Sr2EuSe3 (P-3m1) by r2SCAN+rVV10 → zz component of the Sr electric-field-gradient tensor in its principal axis system -0.25 ×10²¹ V/m², (V_xx − V_yy)/V_zz at the Sr site 0.00, magnitude of the Sr quadrupole coupling constant 1.82 MHz, position of the highest-frequency peak in the strontium NQR spectrum 0.303 MHz, zz component of the Eu electric-field-gradient tensor in its principal axis system 0.79 ×10²¹ V/m², (V_xx − V_yy)/V_zz at the Eu site 0.00
Ba2RhO3F (P4/nmm) by r2SCAN shifted to the HSE06 gap → calculated absorption edge offset above E_g 0.63 eV, direct optical absorption onset E_onset at 10 μm⁻¹ 2.31 eV, direct absorption coefficient at 589 nm 0.00 per μm, ideal solar conversion efficiency of a 0.5 micron thick PV cell without phonon-assisted absorption 12.4 %
Te2S3Cl (P-1) by r2SCAN+rVV10 shifted to the HSE06 gap → refractive index at 589 nm in a direction 26° from the a axis 3.01, refractive index for 589 nm light polarised at an angle of 45° to the b-axis 4.15, refractive index for 589 nm light polarised at an angle of 47° to the b-axis 5.31
NiCu7Zn4 (P-1) by r2SCAN → shortest Cu–Zn bond length 2.50 angstrom, shortest Ni–Zn bond length 2.50 angstrom, nearest-neighbour spacing d(Cu–Cu) 2.52 angstrom